DFT results

Hf₂N₂S(112̄0) slab (space group P6₃/mmc, #194), 5.3-Å-thick slab by PBEsol => conduction band minimum below the vacuum level 4.92 eV
GaAl₃PAs₃(0 1 0) slab (space group Cm, #8), 4.0-Å-thick slab by PBE => conduction band minimum below the vacuum level 3.70 eV
barium diselenide (BaSe₂) (space group C2/c, #15), (0 1 0) face, 7.2-Å-thick slab by PBE => conduction band minimum below the vacuum level 2.73 eV
W₃S₃TeSe₂ (space group Cm, #8), 2D slab, 2-layer slab by HSE06@PBE (remark: doubtful) => conduction band minimum below the vacuum level 4.91 eV